First-principles data

Crystal	Space group	Theory	Remark	CBM effective mass [mₑ]
CsRb2Au3P2	R-3m	MS0	-	0.37
cubic NbRhPb	F-43m	DFT-LDA	-	0.19
tetragonal BaNaN	I4mm	r²SCAN	doubtful	0.21
Ga5Al3Sb8	Amm2	GGA-PBEsol	-	0.03
monoclinic MgSnN2	Cm	r²SCAN	-	0.15
orthorhombic GaAlB2As4	Amm2	OFR2	doubtful	0.23
orthorhombic KLi5H4At2	C222	r²SCAN	-	0.71
cubic K2CaZnF6	Fm-3m	HSE	-	0.53
hexagonal LiBeP	P63/mmc	r²SCAN	-	0.31
tetragonal Mg4Zn2GeO8	I4/mmm	GGA-PBEsol	-	0.28
monoclinic BaTiV2O8	C2/m	r²SCAN	-	1.12
tetragonal Rb2MgGeO4	I-4	GGA-PBEsol	-	0.38